RhTiAs [F-43m], +2% [111] uniaxial strain by r2SCAN => computed band gap 0.98 eV